First-principles data

| formula | space group | system | method | remark | result |
|---|---|---|---|---|---|
| TlCuO | P4_322 | - | r2SCAN | - | directionally averaged hole effective mass (harmonic mean) 1.822 m0 |
| Sr2HfTiO6 | Pmm2 | +1.5% isotropic strain within the (001) plane | SCAN | - | directionally averaged hole effective mass (harmonic mean) 1.435 m0 |
| AlB3N4 | Imm2 | pressure: 6 GPa | PBE+D4 | doubtful | directionally averaged hole effective mass (harmonic mean) 1.140 m0 |
| CaMgSnO4 | I4mm | - | PBEsol | doubtful | directionally averaged hole effective mass (harmonic mean) 1.302 m0 |
| CaCl2-type CaBr2 | - | -1% [010] uniaxial strain | PBE | doubtful | directionally averaged hole effective mass (harmonic mean) 0.900 m0 |
| Sb2CO5 | Imm2 | - | PBE+D3(BJ) | - | directionally averaged hole effective mass (harmonic mean) 1.568 m0 |
| GeS | - | 2D sheet | WC | doubtful | directionally averaged hole effective mass (harmonic mean) 0.774 m0 |
| stannite Ag2ZnSiS4 | - | - | r2SCAN | - | directionally averaged hole effective mass (harmonic mean) 1.091 m0 |
| Ga2TiO5 | C2/c | - | optB88-vdW | doubtful | directionally averaged hole effective mass (harmonic mean) 1.117 m0 |
| Zn2SnSiO6 | R3 | - | vdW-DF | - | directionally averaged hole effective mass (harmonic mean) 2.323 m0 |
| La2Y2N3F3 | Pm | -1.6% uniaxial strain along [001] | PBE | - | directionally averaged hole effective mass (harmonic mean) 1.157 m0; E_strained − E_unstrained 1.427 meV per atom; uniaxial stress (+ tensile, − compressive) -1.552 GPa |
| ordered Sn0.25Si0.75O2 | P2/m | uniaxial strain ∥ [001]: +1.5%, transverse dimensions constant | PBEsol | - | directionally averaged hole effective mass (harmonic mean) 1.369 m0; E_strained − E_unstrained 2.073 meV per atom; uniaxial stress (+ tensile, − compressive) 5.561 GPa |